First-principles data

r²SCAN gives a nitrogen interstitial defect (N(i)) in baddeleyite-type HfO2 (remark: N_i can rearrange into a lower defect) a metastable transition level above valence band (-1/-2) of 3.51 eV.